First-principles data

Formula & Case & Method & Remark & Result \\
\hline
amorphous Al2O3 with 7.2 OH per nm² & reaction [C2H5S2]* + MoO2Cl2 → Cl* + [C2H5S2]MoO2Cl at a full inhibitor layer of 1,2-ethanedithiol (bound by ethanedithiol + OH* → C2H5S2* + H2O; 2.7 per nm²), 1.11 nm² cell, gas at 10 Pa & transition-state theory on optB88-vdW//r2SCAN+rVV10 & not checked against measurements; an unconfirmed saddle; one patch of a glass that a learned potential made; the slab has a lower form; with estimated vibrations & Arrhenius E$_{a}$ of the reaction from the adsorbed state at 400 °C 0.52 eV; log10 of the rate constant from the adsorbed state in s⁻¹ at 400 °C 9.3; lg of the reactive collision probability at the surface at 400 °C -1.7 \\
pristine W(110) & reaction MoCl5 → MoCl4* + Cl* at a full inhibitor layer of 3-hexyne (bound by hexyne → C6H9* + ½ H2; 3.4 per nm²), A = 1.48 nm², P = 10 Pa & transition-state theory on rev-vdW-DF2//r2SCAN+rVV10 & not checked against measurements; each molecule is taken to wait as the bound ion; from a constrained structure, not a true saddle; the adsorbed precursor is ionized, so this holds only at about one per cell; the inhibitors move aside, over an unknown barrier; the top may be a constrained point on the way into the layer; with estimated vibrations & Arrhenius E$_{a}$ of the reaction from the adsorbed state at 400 °C 1.82 eV; log10 of the rate constant from the adsorbed state in s⁻¹ at 400 °C -1.5; log10 of the forward rate per site in s⁻¹ at 400 °C, ignoring the reverse reaction -6.1 \\